First-principles data

Compound & Symmetry & Theory & Remark & Mixing energy relative to K$_5$AuO$_2$Te and Rb$_5$AuO$_2$Te in the P4/mmm structure [meV/atom] \\
\hline
K3Rb2AuO2Te & P-4m2 & r2SCAN+rVV10 & doubtful: it includes the strain energy of another functional's geometry & 10.94 \\
KRb₄AuO₂Te & #123 & r2SCAN+rVV10 & doubtful: it includes the strain energy of another functional's geometry & 6.679 \\